Simulation summary

When CoFe2O4 in Fd-3m is calculated with rigid-ion Morse (force field), the volume per atom is 10.3 Å³/atom. When orthorhombic NiSi in Pmmn, orthorhombic (+0.5% [010] uniaxial strain) is calculated with WC, the density of electronic states g(E) within roughly 0.2 eV on either side of the Fermi level is 0.274 states/eV per atom and the ⟨v_F⟩ is 5.865 10⁵ m/s.